Calculated properties

crystal	symmetry	case	theory	length of the shortest C–O bond at the defect center [angstrom]
α-quartz SiO2	P3221	Al on Si's site next to C on Si's site, charge -1, C1 symmetry	HSE06 at r2SCAN's lattice	1.321